Zr$_{\mathrm{Y}}$ in monoclinic Sc$_3$YO$_6$ (space group P2$_1$/m) was studied in r²SCAN with HSE06 band edges (remark: further charges may be stable), where its transition level above valence band (+1/0) equals 3.72 eV and its transition level below conduction band (+1/0) equals 0.55 eV.

Neutral V$_{\mathrm{Si}}$ in orthorhombic silver metasilicate (Ag$_2$SiO$_3$) (space group P2$_1$2$_1$2$_1$) (silicon chemical potential at its upper limit) was studied in r2SCAN (remark: ends as Ag on Si's site beside a vacancy of Ag), where its formation energy equals 11.21 eV.

Within r²SCAN+rVV10, the (001) surface of BiTeS (space group C2/m) (ending in Bi over TeS) is found to have an outer atoms move out from slab middle (Bi) of -0.16 Å.

V$_{\mathrm{O}}$ in tetragonal PdB$_2$O$_4$ (space group I$\bar{4}$2d) (on the 8d position, fractional coordinates 0.25, 0.25, 0.12) was studied in r²SCAN with HSE06 band edges (remark: further charges may be stable), where its unpaired electrons (charge +2) equals 0.00, its unpaired electrons (charge +1) equals 1 and its unpaired electrons (charge 0) equals 0.00.